First-principles data

Calculations on a nanosheet of Pb2CaO2Cl2 with TASK yield a calculated max. energy gap near EF of 4.675 eV and a calculated highest occupied to lowest unoccupied eigenvalue gap of 4.675 eV.
With r²SCAN+rVV10, we obtain for a neutral Se self-interstitial (Se_i) in PtPd3Se8 (platinum palladium selenide) in C2/m (36-atom simulation cell, with respect to the elemental phases) (remark: doubtful: the cell, or its vacuum, may be too small for this result) a ΔEf of 1.94 eV.